DFT results

| Crystal | Symmetry | System | Method | Remark | Optical absorption edge taken at α = 1 μm⁻¹ [eV] |
|---|---|---|---|---|---|
| As2Cd3Ga2P2S4Si2 | P2 | gap: HSE06, wavelength: 532, thickness: 500 | r²SCAN with independent particles and HSE06's gap, where absorption reaches 1 per μm | - | 2.44 |
| CrNbO4 (chromium orthoniobate) | I41md | gap: HSE06, wavelength: 193, thickness: 500 | r²SCAN+U with independent particles and HSE06's gap, where absorption reaches 1 per μm | by direct transitions alone, 0.23 eV above the indirect gap | 3.81 |
| Al3InTe6 | Pm | gap: HSE06, wavelength: 589, thickness: 500 | r²SCAN with independent particles and HSE06's gap, where absorption reaches 1 per μm | 0.30 eV above the gap | 1.79 |
| LiSeSi | P-3m1 | - | r²SCAN with independent particles and HSE06's gap, where absorption reaches 1 per μm | - | 1.21 |
| Br2InK | P21/m | gap: HSE06, wavelength: 589, thickness: 500 | r²SCAN+rVV10 with independent particles and HSE06's gap, where absorption reaches 1 per μm | - | 1.53 |
| TiO2 | Pbcn | gap: HSE06, wavelength: 405, thickness: 500 | r²SCAN with independent particles and HSE06's gap, where absorption reaches 1 per μm | - | 4.08 |
| NbO6Sr2V | I4/m | - | r²SCAN+U with independent particles and r²SCAN+U's gap, where absorption reaches 1 per μm | by direct transitions alone, 1.79 eV above the indirect gap | 2.32 |
| SnWO4 | Pnna | - | r²SCAN+U with independent particles and r²SCAN+U's gap, where absorption reaches 1 per μm | by direct transitions alone, 0.59 eV above the indirect gap | 2.19 |
| Ag2MgO4 | I41/a | - | r²SCAN with independent particles and HSE06's gap, where absorption reaches 1 per μm | by direct transitions alone, 0.24 eV above the indirect gap | 2.60 |
| PbZrO3 (lead(II) zirconate) | R3c | gap: G0W0, wavelength: 589, thickness: 500 | r²SCAN+rVV10 with independent particles and G0W0's gap, where absorption reaches 1 per μm | - | 4.47 |
| GaAsHBr | P3m1 | - | r²SCAN with independent particles and HSE06's gap, where absorption reaches 1 per μm | - | 1.99 |
| BInO2 | P-6m2 | - | r²SCAN+rVV10 with independent particles and HSE06's gap, where absorption reaches 1 per μm | by direct transitions alone, 0.60 eV above the indirect gap | 1.52 |
| Ba4O12TeZr3 | Im-3m | - | r²SCAN with independent particles and HSE06's gap, where absorption reaches 1 per μm | by direct transitions alone, 0.45 eV above the indirect gap | 3.21 |
| Br4Cl2H8Mg2O8Zn3 | P-1 | - | r²SCAN+rVV10 with independent particles and HSE06's gap, where absorption reaches 1 per μm | by direct transitions alone, 0.38 eV above the indirect gap | 3.22 |
| Fe2CoAs2P4 | P-1 | gap: G0W0, wavelength: 248, thickness: 500 | r²SCAN with independent particles and G0W0's gap, where absorption reaches 1 per μm | by direct transitions alone, 0.14 eV above the indirect gap | 0.80 |
| BaC2O5 | Pc | gap: HSE06, wavelength: 266, thickness: 500 | r²SCAN with independent particles and HSE06's gap, where absorption reaches 1 per μm | by direct transitions alone, 0.16 eV above the indirect gap | 7.33 |
| LiO6VWY | R3 | - | r²SCAN+U with independent particles and r²SCAN+U's gap, where absorption reaches 1 per μm | - | 1.13 |
| CdTe2Zn | I-42d | - | r²SCAN+rVV10 with independent particles and HSE06's gap, where absorption reaches 1 per μm | - | 1.93 |
| S4SrTb2 | Pnma | - | r²SCAN+rVV10 with independent particles and HSE06's gap, where absorption reaches 1 per μm | 0.74 eV above the gap | 3.35 |
| DySF (dysprosium sulfofluoride) | P4/nmm | - | r²SCAN+rVV10 with independent particles and HSE06's gap, where absorption reaches 1 per μm | 0.46 eV above the gap | 2.61 |
| Al6Au5HgLiMg11O24 | P-1 | - | r²SCAN with independent particles and HSE06's gap, where absorption reaches 1 per μm | by direct transitions alone, 0.30 eV above the indirect gap | 2.37 |
| Ba4Bi2O12TaY | P2/m | gap: HSE06, wavelength: 589, thickness: 500 | r²SCAN with independent particles and HSE06's gap, where absorption reaches 1 per μm | by direct transitions alone, 0.93 eV above the indirect gap | 2.65 |
| AgO3Sr2 | Cmcm | - | r²SCAN with independent particles and HSE06's gap, where absorption reaches 1 per μm | by direct transitions alone, 0.04 eV above the indirect gap | 1.98 |
| AlAuMg2O4 | P2/m | - | r²SCAN with independent particles and HSE06's gap, where absorption reaches 1 per μm | by direct transitions alone, 0.76 eV above the indirect gap | 2.93 |